| formula | symmetry | system | method | remark | result |
|---|---|---|---|---|---|
| NaCrF6 | Fm-3m, cubic | - | r2SCAN meta-GGA | - | net magnetization 0.12 Bohr magnetons per atom |
| BaNiSi | Cmce, orthorhombic | - | r2SCAN+rVV10 | - | DOS within ~0.4 eV of EF 0.642 states/eV per atom |
| BaGe7As6P6 | P-1, triclinic | - | r2SCAN meta-GGA | - | formation energy -0.20 eV per atom |
| Rb3Cd2Cl7 | I4/mmm | - | HISS+SOC | - | calculated direct band gap 5.093 eV |
| Cd5ZnS6 | Pm | neutral Cd vacancy (site 2 of 5), 24-atom cell | BEEF-vdW | doubtful: the moment doesn't fit the electron count, so bands are partly filled on this k-mesh | total spin moment ms of the cell 1.484 μ_B; maximum site-projected spin moment 0.249 μ_B |
| Lu2Si2O7 | C2/m | Cd substituting for Lu, 1 in 6 | BLYP | doubtful: it includes the strain energy of another functional's geometry | substitution energy 8.31 eV |
| CuIn2Bi2 | C2/c, monoclinic | neutral indium on the bismuth site (InBi), 30-atom host supercell | r2SCAN meta-GGA | - | DOS within ~0.4 eV of EF 0.399 states/eV per atom |
| SnHfNb2S8 | P2/m, monoclinic | neutral niobium monovacancy (VNb) (site 1 of 2), 24-atom host supercell | HSE03 | doubtful: the cell, or its vacuum, may be too small for this result | DOS within ~0.4 eV of EF 0.363 states/eV per atom |
| GdRuO4 | P21/c | (001) surface, 10.8 Å film | DFT (PBEsol) | not the ground state; doubtful | ⟨dNN⟩ 1.955 Å; distance between the top and bottom atomic planes of the slab 10.08 Å; minimum interatomic distance 1.814 Å |
| Si5GeC2Sn2 | Cm, monoclinic | - | DFT (PBEsol) | - | enthalpy of mixing ΔH_mix from the Cm end members Si5Ge3Sn2 and Si5C3Sn2 6.543 meV per atom |
| MgYAu2 | P4/mmm, tetragonal | (110)-oriented surface, 4.8-Å-thick slab | PET-OMat-S (machine-learned potential) | - | surface energy per unit area 0.74 J/m² |
| ordered Al0.5In0.5 | Pmma, orthorhombic | - | DFT (PBEsol) | - | mean atomic volume 21.3 A^3/atom |
| layered perovskite K2NiF4 | - | (001)-oriented surface, 6.5-Å-thick slab | r2SCAN meta-GGA | not the ground state | electron affinity (EA) 1.77 eV |
| Mn5Ni | P-62m, hexagonal | aluminum replacing nickel (AlNi), Al doping level: 25% | DFT (PBEsol) | - | DOS within ~0.4 eV of EF 1.214 states/eV per atom |
| Sc2Hf2BiAs | Imma, orthorhombic | - | DFT (PBEsol) | - | mean atomic volume 21.3 A^3/atom |
| In2AlNAs2 | I-4m2, tetragonal | (100)-oriented surface, 7.9-Å-thick slab | r2SCAN meta-GGA | doubtful: the gap is so narrow that the bands may be crossed or inverted | calculated energy band gap 0.13 eV |
| BaMg2AgGe | I4mm | neutral Ge-on-Ag antisite, 25-atom cell | TPSS | - | DOS within ~0.4 eV of EF 0.389 states/eV per atom |
| InGaPSb | Pmm2, orthorhombic | (100)-oriented surface, 10.5-Å-thick slab | rev-vdW-DF2 | doubtful: it includes the strain energy of another functional's geometry | surface energy per unit area 0.46 J/m² |
| MgScZrIr | F-43m, cubic | (110)-oriented surface, 18.8-Å-thick slab | r2SCAN+D3(BJ)-ATM | doubtful: the cells may differ in a second way, such as a distortion that only some of them made, so their differences needn't come from the stated change | work function Φ 3.09 eV |
| Ba2MgAl2As4 | C2/m, monoclinic | neutral aluminum monovacancy (VAl), 36-atom host supercell | r2SCAN+D3(BJ)-ATM | - | calculated widest DOS gap near the Fermi level EF 0.925 eV; calculated gap between the highest occupied and lowest unoccupied levels 0.000 eV |
| Zr4RuPd | P4/mmm, tetragonal | - | HSE03 | - | DOS within ~0.4 eV of EF 0.660 states/eV per atom |
| AgBrCl | - | 2D form | optB88-vdW | doubtful | work function Φ 6.27 eV |
| L12 PtNi3 | - | gold replacing platinum (AuPt), 1 in every 8 substituted | SevenNet-l3i5 (machine-learned potential) | - | substitution energy 0.78 eV |
| V4AuAsN2 | P-6m2, hexagonal | - | PET-MAD-S 1.6 (machine-learned potential) | - | B0 180 GPa |
| LiLa2TaO6 | R-3, rhombohedral | (11-20)-oriented surface, 8.5-Å-thick slab | DFT (PBEsol) | doubtful: the cells may differ in a second way, such as a distortion that only some of them made, so their differences needn't come from the stated change | surface energy per unit area 0.96 J/m² |
| Cs4SrCaMg2Bi4 | I-42m, tetragonal | - | r2SCAN meta-GGA | - | mean atomic volume 43.2 A^3/atom |
| LaGa2Si2 | P-3m1, trigonal | - | DFT (PBEsol) | - | DOS within ~0.4 eV of EF 0.406 states/eV per atom |
| Mn3Co | - | film, in (0001) orientation,, thickness ~8 Å, Ru replacing the outermost Co atoms | HSE06 hybrid DFT | - | work function Φ 5.11 eV |
| NaCuC2 | P4/mmm, tetragonal | (110)-oriented surface, 13.1-Å-thick slab | HSE06 hybrid DFT | - | electron affinity (EA) 3.57 eV |
| Mg14NiSn | Amm2, orthorhombic | neutral magnesium monovacancy (VMg) (site 1 of 7), 32-atom host supercell | HISS | - | DOS within ~0.4 eV of EF 0.322 states/eV per atom |
| Zr10Ga6N | P-31m, trigonal | (10-11)-oriented surface, 8.7-Å-thick slab | HSE06 hybrid DFT | - | DOS within ~0.2 eV of EF 0.621 states/eV per atom |
| Li2EuGeS4 | I-42m, tetragonal | (100)-oriented surface, 9.7-Å-thick slab | HISS | - | electron affinity (EA) 3.95 eV |